DFT results

Compound; Space group; Case; Method; Remark; Volume [Å³/atom]
FrPtF6; #166; (0001) biaxial strain, ε = +2%; HSE03; doubtful: the cell isn't fully relaxed; 21